First-principles data

1. fcc Cu Σ19(331)[1-10] STGB containing a solute S atom, area per solute atom of 1.11 nm²: RPBE (remark: the same calculation in r2SCAN missed its lab check) segregation energy at the most stable site, relative to a substitutional site in bulk Cu (negative = favorable segregation) -0.56 eV